First-principles data

sX-LDA run on monoclinic Sr4SiGeO8 (space group Pc) (remark: doubtful: it includes the strain energy of another functional's geometry) finished: mixing enthalpy with respect to P21/c Sr2SiO4 and P21/c Sr2GeO4 = 4.809 meV/atom
r2SCAN run on Sr8Si3GeO16 (space group P1) finished: mixing enthalpy with respect to P21/c Sr2SiO4 and P21/c Sr2GeO4 = 3.022 meV/atom